crystal & symmetry & system & functional & remark & result \\
\hline
HfZr2S4Se2 & P3m1 & vanadium replacing hafnium, 1 out of 4 & MS0 & doubtful: it includes the strain energy of another functional's geometry & substitution energy 2.42 eV \\
Nb2MoReSe8 & Pmm2 & - & MS-B86bl & - & density of states within about 0.4 eV of the Fermi level 0.472 states/eV per atom \\